Sn2IrO6 (space group Pmma)
functional: r²SCAN
remark: the magnetic order is undecided
magnetic moment per atom: 0.00 μB per atom

trigonal Co2Ni7 (space group P-31m)
functional: r²SCAN
magnetic moment per atom: 0.97 μB per atom

orthorhombic CoRu2Si3 (space group P2_12_12_1)
functional: r²SCAN
magnetic moment per atom: 0.17 μB per atom

Pt3In3Ge4 (space group Im-3m)
functional: r²SCAN
magnetic moment per atom: 0.00 μB per atom

monoclinic CuReO4 (copper(I) perrhenate) (space group P2/c)
functional: r²SCAN
magnetic moment per atom: 0.00 μB per atom

triclinic IrOsP7Si (space group P1)
functional: r²SCAN
magnetic moment per atom: 0.00 μB per atom

rhombohedral La3Na3Se8TlY (space group R-3m)
functional: r²SCAN+rVV10
magnetic moment per atom: 0.00 μB per atom

cubic HfW7 (space group Im-3m)
functional: r²SCAN
magnetic moment per atom: 0.00 μB per atom

tetragonal Os2Si2Zr (space group I4/mmm)
functional: r²SCAN
magnetic moment per atom: 0.00 μB per atom

BaLa5AlSnN2 (space group P4/mmm)
functional: r²SCAN
magnetic moment per atom: 0.00 μB per atom

tetragonal CrMg15Ni16O32 (space group I4/mmm)
functional: r²SCAN+U
remark: the magnetic order is undecided
magnetic moment per atom: 0.06 μB per atom

rhombohedral Al2C2Ta2Zr (space group R-3m)
functional: r²SCAN
magnetic moment per atom: 0.00 μB per atom

trigonal AlCoNiSi2 (space group P3m1)
functional: r²SCAN
magnetic moment per atom: 0.00 μB per atom

orthorhombic NaCuO2 (sodium cuprate(III)) (space group Cmcm)
functional: r²SCAN+U
magnetic moment per atom: 0.00 μB per atom

MgScInS4 (space group P4122)
functional: r²SCAN+rVV10
magnetic moment per atom: 0.00 μB per atom

orthorhombic B3Ba5KO9Po (space group Iba2)
functional: HSE06
magnetic moment per atom: 0.00 μB per atom

tetragonal Al2HfSi (space group I4/mmm)
functional: r²SCAN
magnetic moment per atom: 0.00 μB per atom

Sr2PrSbO6 (space group P21/c)
functional: r²SCAN
remark: 4f moments left out
magnetic moment per atom: 0.00 μB per atom

tetragonal ordered Cd0.5Zn0.5Se (space group P-4m2)
functional: HSEsol
magnetic moment per atom: 0.00 μB per atom

Ba2PdH4 (space group P1)
functional: r²SCAN+rVV10
magnetic moment per atom: 0.00 μB per atom

monoclinic lanthanum tantalate
functional: HSEsol
magnetic moment per atom: 0.00 μB per atom

hexagonal Ga3Pa (space group P6_3/mmc)
functional: r²SCAN
magnetic moment per atom: 0.00 μB per atom

LiSiSe2 (space group P-1)
functional: r²SCAN
magnetic moment per atom: 0.00 μB per atom

triclinic Cl6Cu2Ti (space group P-1)
functional: r²SCAN+rVV10
magnetic moment per atom: 0.00 μB per atom